DFT results

r2SCAN+rVV10 predicts that rhombohedral Sr2NAt (space group R-3m, #166) has a mean Bader effective charge QB of Sr of 1.41 e, a mean Bader effective charge QB of N of -2.02 e and a mean Bader effective charge QB of At of -0.80 e.
r2SCAN meta-GGA gives orthorhombic Ca2AlGe (space group Amm2, #38) a mean Bader effective charge QB of Ca of 1.35 e, a mean Bader effective charge QB of Al of -0.36 e and a mean Bader effective charge QB of Ge of -2.34 e.
r2SCAN+rVV10 gives monoclinic YAuTe2 (space group Cm, #8) a mean Bader effective charge QB of Y of 1.83 e, a mean Bader effective charge QB of Au of -0.58 e and a mean Bader effective charge QB of Te of -0.62 e.
r2SCAN meta-GGA predicts that FeB-type NdPt has a mean Bader effective charge QB of Nd of 1.55 e and a mean Bader effective charge QB of Pt of -1.55 e.
r2SCAN meta-GGA predicts that hexagonal Zr6Ge2B (space group P-62m, #189) has a mean Bader effective charge QB of Zr of 0.98 e, a mean Bader effective charge QB of Ge of -1.89 e and a mean Bader effective charge QB of B of -2.08 e.
r2SCAN meta-GGA predicts that C15 CaIr2 (space group Fd-3m, #227) has a mean Bader effective charge QB of Ca of 1.38 e and a mean Bader effective charge QB of Ir of -0.69 e.
r2SCAN meta-GGA predicts that orthorhombic V12PtAl3 (space group Pmmm, #47) has a mean Bader effective charge QB of V of 0.29 e, a mean Bader effective charge QB of Pt of -2.31 e and a mean Bader effective charge QB of Al of -0.39 e.
r2SCAN meta-GGA gives MgPtAgIn (space group F-43m) a mean Bader effective charge QB of Mg of 1.62 e, a mean Bader effective charge QB of Pt of -1.67 e, a mean Bader effective charge QB of Ag of -0.46 e and a mean Bader effective charge QB of In of 0.52 e.
r2SCAN meta-GGA predicts that rhombohedral CsNF6 (space group R-3m, #166) has a mean Bader effective charge QB of Cs of 0.96 e, a mean Bader effective charge QB of N of 1.10 e and a mean Bader effective charge QB of F of -0.34 e.
r2SCAN meta-GGA gives orthorhombic Mg3In13 (space group Amm2, #38) a mean Bader effective charge QB of Mg of 1.40 e and a mean Bader effective charge QB of In of -0.32 e.
r2SCAN+U predicts that triclinic Li4Fe3Cr3Sn2O16 (space group P1, #1) has a mean Bader effective charge QB of Li of 0.89 e, a mean Bader effective charge QB of Fe of 1.92 e, a mean Bader effective charge QB of Cr of 1.99 e, a mean Bader effective charge QB of Sn of 2.56 e and a mean Bader effective charge QB of O of -1.28 e.
r2SCAN meta-GGA predicts that rhombohedral LiSr3RuO6 (space group R-3c, #167) has a mean Bader effective charge QB of Li of 0.91 e, a mean Bader effective charge QB of Sr of 1.59 e, a mean Bader effective charge QB of Ru of 2.04 e and a mean Bader effective charge QB of O of -1.29 e.
r2SCAN meta-GGA gives monoclinic BaGeN (space group C2/m, #12) a mean Bader effective charge QB of Ba of 1.32 e, a mean Bader effective charge QB of Ge of -0.61 e and a mean Bader effective charge QB of N of -0.72 e.
r2SCAN+rVV10 gives triclinic C7H8AgN3O4 (space group P-1, #2) a mean Bader effective charge QB of Ag of 0.61 e, a mean Bader effective charge QB of C of 0.37 e, a mean Bader effective charge QB of O of -0.90 e, a mean Bader effective charge QB of N of -0.74 e and a mean Bader effective charge QB of H of 0.32 e.
r2SCAN meta-GGA predicts that tetragonal La3Ag2Zn (space group P4/mmm, #123) has a mean Bader effective charge QB of La of 1.25 e, a mean Bader effective charge QB of Ag of -1.28 e and a mean Bader effective charge QB of Zn of -1.19 e.
r2SCAN meta-GGA predicts that tetragonal BaSr2LaRh (space group P4/mmm, #123) has a mean Bader effective charge QB of Ba of 0.32 e, a mean Bader effective charge QB of Sr of 1.02 e, a mean Bader effective charge QB of La of 0.48 e and a mean Bader effective charge QB of Rh of -2.55 e.
r2SCAN+rVV10 predicts that trigonal Mg3Ge2O5(OH)4 (space group P31m, #157) has a mean Bader effective charge QB of Mg of 1.76 e, a mean Bader effective charge QB of Ge of 2.48 e, a mean Bader effective charge QB of O of -1.40 e and a mean Bader effective charge QB of H of 0.59 e.
r2SCAN meta-GGA gives hexagonal Tm2In (space group P6_3/mmc, #194) a mean Bader effective charge QB of Tm of 1.08 e and a mean Bader effective charge QB of In of -2.16 e.
r2SCAN+U predicts that monoclinic TlCrP2O7 (space group P2_1/c, #14) has a mean Bader effective charge QB of Tl of 0.86 e, a mean Bader effective charge QB of Cr of 2.03 e, a mean Bader effective charge QB of P of 3.88 e and a mean Bader effective charge QB of O of -1.52 e.
r2SCAN meta-GGA gives Fe2CoAl2B2 (space group Cmmm) a mean Bader effective charge QB of Fe of 0.06 e, a mean Bader effective charge QB of Co of -2.39 e, a mean Bader effective charge QB of Al of 1.93 e and a mean Bader effective charge QB of B of -0.79 e.
r2SCAN+rVV10 predicts that cubic CsSnI3 has a mean Bader effective charge QB of Cs of 0.87 e, a mean Bader effective charge QB of Sn of 0.96 e and a mean Bader effective charge QB of I of -0.61 e.
r2SCAN meta-GGA gives tetragonal BaPt2InSn (space group P4/nmm, #129) a mean Bader effective charge QB of Ba of 1.32 e, a mean Bader effective charge QB of Pt of -1.20 e, a mean Bader effective charge QB of In of 0.57 e and a mean Bader effective charge QB of Sn of 0.50 e.
r2SCAN+rVV10 gives orthorhombic Rb2Mg5Sb4 (space group Cmcm, #63) a mean Bader effective charge QB of Rb of 0.76 e, a mean Bader effective charge QB of Mg of 1.54 e and a mean Bader effective charge QB of Sb of -2.31 e.
r2SCAN meta-GGA gives orthorhombic ordered Zr0.75Ti0.25 (space group Pmmn, #59) a mean Bader effective charge QB of Zr of -0.04 e and a mean Bader effective charge QB of Ti of 0.12 e.